Computed values

Crystal  Symmetry  System  Functional  Remark  Result
Be-doped rutile TiO2 with 1 Be replacing Ti and 1 O vacancy per 12 formula units  -  lowest in energy of the configurations sampled, zero-stress P1 structure, undistorted rutile axes a ≤ b, monodomain at 0 K with strain held fixed  r²SCAN+rVV10 with PBEsol's Born charges and ε∞  this method missed its lab check; the cell is polar, so this may be a frozen ferroelectric's response; undoped rutile TiO2 comes out much too soft  smallest principal value of the zero-frequency dielectric tensor 77.0; middle eigenvalue of the static dielectric tensor 87.8; largest principal static dielectric constant 201
atomic H on the Al/Rh-terminated RhAl(110) surface  -  1.3 H atoms/nm², most stable site  r²SCAN+rVV10 on rescaled rev-vdW-DF2 geometries  the same calculation in rev-vdW-DF2 missed its lab check on pure metals  adsorption energy per H atom with respect to H2 gas (negative when exothermic) -0.57 eV
a-InGaZnO4 model prepared by cooling at 3 K/ps  -  Ga atom (with a share of the trapped electrons; neighbours O at 1.86, 1.88 and 2.18 Å; nearest metal Zn at 2.44 Å; 1.67 Å from the defect) at an O vacancy holding one H (charge -1; as H on metal; the missing O was bonded to 1 In, 1 Ga and 2 Zn; nearest metals Ga at 1.7 Å, Zn at 1.9 Å, In at 2.4 Å, Zn at 2.5 Å and Ga at 3.5 Å)  r²SCAN ΔSCF  not checked against measurements; a learned potential made the glass; it may ionize in a larger cell; metals trap two of the electrons, and in HSE06 such forms are almost never as stable as charge +1; without the cell's charged background, about 0.2 eV higher per unit of positive charge  XPS chemical shift ΔE_b of the Ga 2p level relative to its mean in the defect-free film -0.91 eV
amorphous In-Ga-Zn oxide (In:Ga:Zn = 2:3:1)  -  O atom (bonded to 1 In, 1 Ga and 1 Zn; 3.53 Å from the defect) at an O vacancy holding two H (charge +2; as one H on metal and a hydroxyl; the missing O was bonded to 2 In, 1 Ga and 1 Zn; nearest metals Ga at 1.8 Å, In at 2.2 Å, Zn at 2.5 Å, In at 2.5 Å and In at 3.6 Å)  LAK on r²SCAN geometries  such values missed their lab check; a learned potential made the glass  ¹⁷O NMR quadrupolar coupling parameter C_Q 4.91 MHz
gaseous IrF2(NH2)  -  name: amidodifluoroiridium  ωB97X-D3(BJ)  -  Ir–F distance (center to ligand) 1.847 angstrom; Ir–N distance 1.790 angstrom; F–Ir–F valence angle 128 degrees; angle F-Ir-N 116 degrees
SiO2/4H-SiC(1-100)  -  Si atom (bonded to 1 H at 1.47 Å and 3 C at 1.86 to 1.89 Å; 0.4 Å into the 4H-SiC from the interface) in a stack  r²SCAN ΔSCF on HSE06 geometries  atoms' shifts narrowly missed their lab check; one small model of the interface; the frozen core made Si's shifts 12% too large in test molecules  ΔBE(Si 2p) vs. the 4H-SiC interior mean -0.29 eV
gas-phase dissociative electron attachment e⁻ + TeH(OSiMe3) → Te(OSiMe3)⁻ + H  -  -  PBE0-D3(BJ)//ωB97X-D3(BJ)  not checked against measurements  minimum energy thermochemically required for the reaction at 0 K 0.58 eV
MgCp2 adsorbed on Si(111), with one H on each top Si atom  -  molecularly adsorbed at 0.87 per nm²  r²SCAN+rVV10  not checked against measurements  ΔE_ads (negative means binding) -0.35 eV
In2O3 (amorphous)  -  O atom (neighbours In at 2.02 Å (which has 6 O), In at 2.04 Å (5 O), In at 2.18 Å (6 O); 3.59 Å from the defect) at interstitial H (charge -1; as H on metal; nearest metals In at 1.8 Å, In at 2.2 Å, In at 2.8 Å, In at 3.4 Å and In at 3.5 Å)  DFT (r2SCAN)  such values missed their lab check; a learned potential made the glass; usually not the lowest form at this charge  ¹⁷O NMR quadrupolar coupling parameter C_Q 3.92 MHz; quadrupolar asymmetry 0.48
Ir  Fm-3m  Pd on Ir's site at the 1/2⟨110⟩ 60° dislocation, Burgers vector 1/2⟨110⟩, line along ⟨110⟩, glide plane (111), one defect per 8.1 Å of line  RPBE on PBEsol geometries  the same calculation in r2SCAN missed its lab check in other metals  binding energy to the dislocation (positive = attractive) 0.43 eV
bcc Mo Σ3 (112)[1-10] symmetric tilt grain boundary containing Cl solute  -  lowest-energy interstitial site, one solute atom per 0.73 nm²  DFT (r2SCAN)  this method missed its lab check  E_seg relative to a substitutional site in bulk Mo (negative if bound) 0.67 eV
NaCl-type MgO with 2 Be substituted for Mg per 16 formula units  -  one quasi-random cell, (001) film clamped to the lattice of TiN, space group P1, pseudocubic axes a ≤ b, single domain at 0 K and fixed strain  r²SCAN+rVV10 with PBEsol's Born charges and ε∞  not checked against measurements; r2SCAN+rVV10 missed a lab check of how strain shifts anatase's soft mode; r2SCAN+rVV10 misses the rise in permittivity seen in real (Be,Mg)O films  out-of-plane induced polarization at 1 MV/cm (softer sense) 0.68 μC cm⁻²; out-of-plane energy storage density at 1 MV/cm (softer polarity) 0.34 J/cm³
amorphous SiO2 with 4.1 OH per 100 Å² of surface  -  reaction O-H* + Ru(EtCp)2 → O-Ru(EtCp)* + EtCpH (Ru(EtCp)2 = bis(ethylcyclopentadienyl)ruthenium) at a full inhibitor layer of butanoic acid (bound by nPrCOOH + OH* → C4H7O2* + H2O; 3.4 per nm²), 1.45 nm² of surface per supercell  optB88-vdW//r²SCAN+rVV10  not checked against measurements; one patch of a glass that a learned potential made; the slab has a lower form  ΔE_rxn (separated reactants → adsorbed products) 1.33 eV; ΔE_r for non-interacting reactants going to non-interacting products 1.88 eV
O vacancy near the interface between amorphous HfO2 and monolayer MoS2, HfO2 on top  -  within a-HfO2, 1.1 Å beyond interface 1, first shell of 2 Hf  HISS  one site in one model; shallow levels aren't counted; the defect moves or rebonds away from this site; a lower structure may be missing  thermodynamically stable charge state over the entire 1L-MoS2 band gap 2 e
hexagonal tungsten monocarbide  P-6m2  Co impurity, Δμ_i ≤ 0 and vacancy E_f ≥ 0 as the only bounds on the rich limits, no limits from other compounds  PBEsol on r²SCAN geometries  the same calculation in r2SCAN missed its lab check  equilibrium activation energy for diffusion by the W vacancy mechanism, relative to its most stable site (W-rich limit) 10.02 eV; activation energy for C-vacancy-mediated diffusion at equilibrium under W-rich conditions, referenced to the most stable site 6.87 eV; activation energy for W-vacancy-mediated diffusion at equilibrium under C-rich conditions, referenced to the most stable site 9.52 eV; equilibrium activation energy for diffusion by the C vacancy mechanism, relative to its most stable site (C-rich limit) 8.35 eV
H-passivated GaN(000-1)  -  reaction GaCl(g) → GaCl* (adsorption of a growth species), three-quarters of the surface atoms H-terminated, A = 1.05 nm² per cell  r²SCAN+rVV10  not checked against measurements  adsorption energy (negative values indicate binding) -1.56 eV